Calculated properties

| compound | space group | case | theory | remark | result |
|---|---|---|---|---|---|
| SrHN(110) slab | Cmcm | 12.0 Å thin film | LDA | - | ionization energy 3.14 eV |
| Sr2Ca2Mg | I4/mmm | - | HSE06 | - | density of states within about 0.2 eV of the Fermi level 0.885 states/eV per atom |
| ZrCu2Ga(10-10) slab | P6_3/mmc | 7.2 Å thin film | HSE06 | doubtful: it includes the strain energy of another functional's geometry | surface energy 2.09 J/m2 |
| Cd2ZnSeTe2(100) slab | I-4m2 | 11.0 Å thin film | r2SCAN | - | calculated band gap 1.64 eV |
| GaAl6P3As4 | P-1 | point defect P_As (q = 0) (next to 5 Al and 1 Ga), 28-atom supercell, referenced to the pure elements | HSE06 | doubtful: it includes the strain energy of another functional's geometry | defect formation energy -0.15 eV |
| Ga2Al4N3P3 | P3m1 | point defect Sn_P (next to 4 Ga), on 1 of 12 sublattice sites | r2SCAN | doubtful | substitution energy 2.84 eV |
| LaZnGa3 | P-1 | point defect La_Zn (q = 0), 30-atom supercell, referenced to the pure elements | PET-MAD-S 1.6 (machine-learned potential) | - | defect formation energy -0.32 eV |
| TaNb3Rh12 | Im-3m | - | PBEsol | - | volume 14.2 Å³/atom |
| ScRhCu2 | I4/mmm | - | r2SCAN-L | - | density of states within about 0.2 eV of the Fermi level 0.321 states/eV per atom; mean Fermi velocity 4.622 10⁵ m/s |
| TiPt2Al(110) slab | P4/mmm | 6.0 Å thin film | MS-B86bl | - | work function 4.43 eV |
| 4H-germanium | - | point defect S_Ge (site 1 of 2), on 1 of 32 sublattice sites | rev-vdW-DF2 | doubtful: it includes the strain energy of another functional's geometry | substitution energy 0.37 eV |
| Mg5Rh4Pd | P4/mmm | - | r2SCAN | - | energy of formation -0.55 eV/atom |